formula & symmetry & system & method & result \\
\hline
alpha-Al2O3 & R-3c & Zn on Al's site next to a vacancy of O, charge 0, spin 1/2, about C1 symmetry, nucleus: O with 4 Al at 1.88 to 1.96 Å, 3.04 Å from the atom with the most spin & DD-PBE0 on HSE06 geometries & isotropic hyperfine parameter a for ¹⁷O -24.3 MHz; uniaxial hyperfine constant b of the oxygen-17 nucleus (A∥ = a + 2b) -4.90 MHz; quadrupolar coupling constant χ of oxygen-17 2.73 MHz; Voronoi spin population of the atom 0.036 electrons \\
monoclinic HfO$_{2}$ & - & C-Zr pair (C$_{O}$–Zr$_{Hf}$), charge +3, spin 1/2, on the O site with 3 Hf at a mean 2.08 Å, about C1 symmetry, nucleus: O with 1 C at 1.38 Å, 1 Hf at 2.19 Å and 1 Zr at 2.22 Å, 1.38 Å from the atom with the most spin & HSE06 hybrid DFT & isotropic hyperfine parameter a for ¹⁷O -11.8 MHz; uniaxial hyperfine constant b of the oxygen-17 nucleus (A∥ = a + 2b) -18.6 MHz; quadrupolar coupling constant χ of oxygen-17 -7.36 MHz; quadrupolar asymmetry parameter η$_{Q}$ 0.60; Voronoi spin population of the atom 0.106 electrons; s-orbital spin population in the atom's PAW sphere 0.002 electrons \\